Simulation summary

ωB97M-V//ωB97X-D3(BJ) gives gaseous AlMeCl (name: chloro(methyl)aluminium) a proportion of Al 3s character in the extra electron's orbital in the optimised anion structure of 40 %, a proportion of Al 3p character in the extra electron's orbital in the optimised anion structure of 28 %, a proportion of C 2p character in the extra electron's orbital in the optimised anion structure of 12 %, a proportion of Cl 3p character in the extra electron's orbital in the optimised anion structure of 6 %, an excess-electron orbital weight outside the occupied free-atom shells (relaxed anion) of 7 % and a √⟨r²⟩ of the excess-electron orbital at the anion's equilibrium structure of 2.1 Å.
ωB97M-V//ωB97X-D3(BJ) gives gaseous AlBr3(NHMe2) (name: tribromo(dimethylamine)aluminium) a proportion of Al 3s character in the extra electron's orbital in the optimised anion structure of 38 %, a proportion of Br 4p character in the extra electron's orbital in the optimised anion structure of 30 %, a proportion of Al 3p character in the extra electron's orbital in the optimised anion structure of 22 %, an excess-electron orbital weight outside the occupied free-atom shells (relaxed anion) of 7 % and a √⟨r²⟩ of the excess-electron orbital at the anion's equilibrium structure of 2.4 Å.
ωB97M-V//ωB97X-D3(BJ) gives gaseous AlCl(NEtMe) (name: chloro(ethylmethylamido)aluminium) a proportion of Al 3s character in the extra electron's orbital in the optimised anion structure of 49 %, a proportion of Al 3p character in the extra electron's orbital in the optimised anion structure of 28 %, a proportion of Cl 3p character in the extra electron's orbital in the optimised anion structure of 9 %, an excess-electron orbital weight outside the occupied free-atom shells (relaxed anion) of 5 % and a √⟨r²⟩ of the excess-electron orbital at the anion's equilibrium structure of 2.0 Å.
ωB97M-V//ωB97X-D3(BJ) gives gaseous AlCl2(OiPr) (name: dichloro(isopropoxo)aluminium) a proportion of Al 3s character in the extra electron's orbital in the optimised anion structure of 36 %, a proportion of Al 3p character in the extra electron's orbital in the optimised anion structure of 34 %, a proportion of Cl 3p character in the extra electron's orbital in the optimised anion structure of 16 %, an excess-electron orbital weight outside the occupied free-atom shells (relaxed anion) of 7 % and a √⟨r²⟩ of the excess-electron orbital at the anion's equilibrium structure of 2.0 Å.
ωB97M-V//ωB97X-D3(BJ) predicts that gaseous AlCl(SH) (name: chloro(sulfanyl)aluminium) has a proportion of Al 3s character in the extra electron's orbital in the optimised anion structure of 47 %, a proportion of Al 3p character in the extra electron's orbital in the optimised anion structure of 20 %, a proportion of S 3p character in the extra electron's orbital in the optimised anion structure of 18 %, a proportion of Cl 3p character in the extra electron's orbital in the optimised anion structure of 9 %, an excess-electron orbital weight outside the occupied free-atom shells (relaxed anion) of 6 % and a √⟨r²⟩ of the excess-electron orbital at the anion's equilibrium structure of 2.1 Å.
ωB97M-V//ωB97X-D3(BJ) predicts that gaseous AlCl(NHtBu) (name: (tert-butylamido)chloroaluminium) has a proportion of Al 3s character in the extra electron's orbital in the optimised anion structure of 50 %, a proportion of Al 3p character in the extra electron's orbital in the optimised anion structure of 25 %, a proportion of Cl 3p character in the extra electron's orbital in the optimised anion structure of 9 %, a proportion of N 2p character in the extra electron's orbital in the optimised anion structure of 4 %, an excess-electron orbital weight outside the occupied free-atom shells (relaxed anion) of 6 % and a √⟨r²⟩ of the excess-electron orbital at the anion's equilibrium structure of 2.0 Å.
ωB97M-V//ωB97X-D3(BJ) gives gaseous AlMe(NH2) (name: amido(methyl)aluminium) a proportion of Al 3s character in the extra electron's orbital in the optimised anion structure of 38 %, a proportion of Al 3p character in the extra electron's orbital in the optimised anion structure of 33 %, a proportion of C 2p character in the extra electron's orbital in the optimised anion structure of 8 %, a proportion of H 1s character in the extra electron's orbital in the optimised anion structure of 5 %, an excess-electron orbital weight outside the occupied free-atom shells (relaxed anion) of 10 % and a √⟨r²⟩ of the excess-electron orbital at the anion's equilibrium structure of 2.2 Å.
ωB97M-V//ωB97X-D3(BJ) predicts that gaseous Al(OiPr)2 (name: diisopropoxoaluminium) has a proportion of Al 3s character in the extra electron's orbital in the optimised anion structure of 51 %, a proportion of Al 3p character in the extra electron's orbital in the optimised anion structure of 28 %, a proportion of O 2p character in the extra electron's orbital in the optimised anion structure of 10 %, an excess-electron orbital weight outside the occupied free-atom shells (relaxed anion) of 5 % and a √⟨r²⟩ of the excess-electron orbital at the anion's equilibrium structure of 1.9 Å.
ωB97M-V//ωB97X-D3(BJ) gives gaseous AlBr2I (name: dibromoiodoaluminium) a proportion of Al 3s character in the extra electron's orbital in the optimised anion structure of 35 %, a proportion of Al 3p character in the extra electron's orbital in the optimised anion structure of 25 %, a proportion of Br 4p character in the extra electron's orbital in the optimised anion structure of 19 %, a proportion of I 5p character in the extra electron's orbital in the optimised anion structure of 13 %, an excess-electron orbital weight outside the occupied free-atom shells (relaxed anion) of 8 % and a √⟨r²⟩ of the excess-electron orbital at the anion's equilibrium structure of 2.3 Å.
ωB97M-V//ωB97X-D3(BJ) gives gaseous AlF2 (name: aluminium difluoride) a proportion of Al 3s character in the extra electron's orbital in the optimised anion structure of 64 %, a proportion of Al 3p character in the extra electron's orbital in the optimised anion structure of 16 %, a proportion of F 2p character in the extra electron's orbital in the optimised anion structure of 11 %, an excess-electron orbital weight outside the occupied free-atom shells (relaxed anion) of 8 % and a √⟨r²⟩ of the excess-electron orbital at the anion's equilibrium structure of 1.9 Å.
ωB97M-V//ωB97X-D3(BJ) predicts that gaseous AlCl(OH) (name: chloro(hydroxo)aluminium) has a proportion of Al 3s character in the extra electron's orbital in the optimised anion structure of 55 %, a proportion of Al 3p character in the extra electron's orbital in the optimised anion structure of 20 %, a proportion of Cl 3p character in the extra electron's orbital in the optimised anion structure of 11 %, a proportion of O 2p character in the extra electron's orbital in the optimised anion structure of 4 %, an excess-electron orbital weight outside the occupied free-atom shells (relaxed anion) of 6 % and a √⟨r²⟩ of the excess-electron orbital at the anion's equilibrium structure of 2.0 Å.
ωB97M-V//ωB97X-D3(BJ) predicts that gaseous AlFBr2 (name: dibromofluoroaluminium) has a proportion of Al 3s character in the extra electron's orbital in the optimised anion structure of 39 %, a proportion of Al 3p character in the extra electron's orbital in the optimised anion structure of 26 %, a proportion of Br 4p character in the extra electron's orbital in the optimised anion structure of 21 %, an excess-electron orbital weight outside the occupied free-atom shells (relaxed anion) of 10 % and a √⟨r²⟩ of the excess-electron orbital at the anion's equilibrium structure of 2.1 Å.
ωB97M-V//ωB97X-D3(BJ) predicts that gaseous AlMe(OiPr) (name: isopropoxo(methyl)aluminium) has a proportion of Al 3s character in the extra electron's orbital in the optimised anion structure of 38 %, a proportion of Al 3p character in the extra electron's orbital in the optimised anion structure of 31 %, a proportion of C 2p character in the extra electron's orbital in the optimised anion structure of 11 %, a proportion of O 2p character in the extra electron's orbital in the optimised anion structure of 4 %, an excess-electron orbital weight outside the occupied free-atom shells (relaxed anion) of 9 % and a √⟨r²⟩ of the excess-electron orbital at the anion's equilibrium structure of 2.2 Å.